1. tetragonal Sc₂SiSe (I4₁/amd, no. 141), neutral Sc vacancy defect (VSc), Sc-rich: r²SCAN formation energy 4.49 eV